Crystal & Space group & Case & Theory & Integrated spin magnetization in the atom's Voronoi volume [electrons] \\
\hline
4H-SiC & P6$_3$mc & defect pair of Si-site P and a N interstitial defect, 4H polytype, charge +1, spin 1/2, on the quasi-cubic site of Si, about C1 symmetry, nucleus: Si with 4 C at 1.82 to 1.89 Å, 1.82 Å from the atom with the most spin & PBEsol on HSE06 geometries & 0.009 \\